Compound	Symmetry	Theory	Result
NaCuVO$_{4}$	#63	rev-vdW-DF2	density of states N(E) averaged over approximately E$_{F}$ ± 0.4 eV 0.298 states/eV per atom; spin polarisation of the electronic states near the Fermi level -58.91 %; maximum spin magnetic moment on a single atom 0.605 μB
InLiS	#28	GGA-PBEsol	density of states N(E) averaged over approximately E$_{F}$ ± 0.4 eV 0.241 states/eV per atom